Computed values

The neutral N interstitial (N_i) in tetragonal InIr2Ti [I4/mmm, no. 139] (32-atom cell, from the pure elements) was studied in BEEF-vdW (remark: doubtful: it includes the strain energy of another functional's geometry), where its formation energy E_f equals 2.24 eV.
A neutral In vacancy (site 2 of 3) in In3Ga5P6As2 [R3m] (48-atom cell, from the pure elements) was studied in MACE-MPA-0 (machine-learned potential), where its formation energy E_f equals 2.88 eV.
A neutral Zn vacancy (V_Zn) (site 1 of 5) in triclinic Zn5HgCd2S8 [P1, no. 1] (32-atom cell, from the pure elements) was studied in LDA (remark: doubtful: it includes the strain energy of another functional's geometry), where its formation energy E_f equals 4.20 eV.
Within OFR2, a neutral As vacancy (V_As) (site 3 of 3) in tetragonal Ga3As2Sb [P-4m2, no. 115] (24-atom cell, from the pure elements) (remark: doubtful: it includes the strain energy of another functional's geometry) is found to have a formation energy E_f of 3.14 eV.
A neutral Al-on-P antisite in SrAl2P2 [P63/mmc] (40-atom cell, from the pure elements) was studied in r2SCAN, where its formation energy E_f equals 3.73 eV.
A neutral Si vacancy (next to 3 Au) in Y2AuCuSi2 [P-6m2] (24-atom cell, from the pure elements) was studied in HSE06 (remark: doubtful: it includes the strain energy of another functional's geometry), where its formation energy E_f equals 1.99 eV.
A neutral Au vacancy (site 1 of 5) in Sr4Au5Ge3 [Cm] (36-atom cell, from the pure elements) was studied in PBEsol, where its formation energy E_f equals 1.30 eV.
Within WC, a neutral Sn vacancy (V_Sn) in tetragonal SnRu2Zr [P4/mmm, no. 123] (32-atom cell, from the pure elements) (remark: doubtful: it includes the strain energy of another functional's geometry) is found to have a formation energy E_f of 4.08 eV.
A neutral Cu vacancy (next to 10 Cu and 2 Zn) in Cu7Zn [Fm-3m] (32-atom cell, Cu-rich) was studied in r2SCAN, where its formation energy E_f equals 1.03 eV.
Within SevenNet-l3i5 (machine-learned potential), neutral Ge on the Nb site (Ge_Nb) in tetragonal ScGeNbO6 [P42nm, no. 102] (36-atom cell, from the pure elements) is found to have a formation energy E_f of 4.80 eV.
Within r2SCAN, a neutral Ca-on-Sc antisite (site 1 of 2) in CaSc4Se5 [C2/m] (30-atom cell, from the pure elements) (remark: doubtful: it includes the strain energy of another functional's geometry) is found to have a formation energy E_f of -0.56 eV.
Within PBEsol, a neutral Ba vacancy (V_Ba) (9-fold site) in orthorhombic MgBa2P2 [Cmc21, no. 36] (30-atom cell, from the pure elements) (remark: doubtful) is found to have a formation energy E_f of 4.78 eV.